We ran r2SCAN+rVV10 on monolayer SnSe on NiSi2(111) (remark: the sheet didn't stay whole) and found that its work of adhesion W_adh for rigid separation is 0.856 J/m², its vertical distance between the monolayer and the surface is 2.603 angstrom, its work function Φ of the contact is 4.669 eV and its vacuum level (VL) shift due to the added sheet is -0.419 eV. When a Ga0.625In0.375P/AlP0.125As0.875 heterostructure (substrate: GaAs(001)) is calculated with HSE06 + SOC, the CBM of AlP0.125As0.875 relative to Ga0.625In0.375P is -0.151 eV, the VBM of Ga0.625In0.375P relative to AlP0.125As0.875 is 0.174 eV, the theoretical bandgap of Ga0.625In0.375P is 1.951 eV and the theoretical bandgap of AlP0.125As0.875 is 1.974 eV. We ran r2SCAN+rVV10 on cubic Cs2PbCl6(111) covered by trigonal Sb2Te(0001) (remark: this method failed a lab check: work of separation) and found that its work of separation W_sep is 0.32 J/m². We ran r2SCAN meta-GGA on amorphous SiO2/largely crystalline HfO2 with a mixed oxide layer of 50% Be and 50% Ga (remark: a learned potential made the glass) and found that its threshold voltage shift is 0.030 V, its added thickness is 1.609 angstrom and its energy per cation relative to the crystalline oxide is 0.483 eV. When the OsB2/6H-SiC(0001) contact is calculated with r2SCAN meta-GGA, the interfacial energy is 1.77 J/m². When P63mc BeO(11-20) on P212121 Ag2GeO3(011) is calculated with r2SCAN+rVV10, the work of separation W_sep is 1.28 J/m², the d_min (film–substrate) is 1.67 angstrom and the dipole-induced potential shift at the interface is 0.81 eV. We ran r2SCAN+rVV10 with HSE06 band edges on cubic SrSe(100) contacted by hexagonal NdGa2(10-12) (remark: this method failed a lab check: a barrier's change between two metals on one substrate; 4f levels left out) and found that its Schottky barrier to the conduction band is 0.89 eV and its Schottky barrier to the valence band is 2.05 eV. When the tetragonal CdSiAs2(101)/tetragonal ZnSnP2(101) interface, coincidence cell 2 is calculated with HSE06 hybrid DFT (remark: not checked against measurements), the VBM of CdSiAs2 relative to ZnSnP2 is 0.18 eV and the CBM of CdSiAs2 relative to ZnSnP2 is -0.07 eV. When Fm-3m ZrB12(100) on Pnnm CuSe2(010) is calculated with r2SCAN+rVV10, the work of separation W_sep is 1.54 J/m², the d_min (film–substrate) is 2.04 angstrom and the ΔΦ (ZrB12 relative to CuSe2) is -1.31 eV. When P4/mmm TaRu(110) on Cm AlGa3N4(010) [wurtzite (11-20)] is calculated with r2SCAN+rVV10 with HSE06 band edges (remark: this method failed a lab check: a barrier's change between two metals on one substrate), the Schottky barrier to the conduction band is 1.34 eV and the Schottky barrier to the valence band is 2.39 eV. When the Ti5Ge3/3C-SiC(001) contact is calculated with r2SCAN meta-GGA, the interfacial energy is 2.04 J/m². We ran r2SCAN+rVV10 with HSE06 band edges on the monoclinic Y2Si2O7(110)/rhombohedral Ba2NF(0001) interface and found that its VBM of Y2Si2O7 relative to Ba2NF is -3.99 eV and its CBM of Y2Si2O7 relative to Ba2NF is 0.78 eV.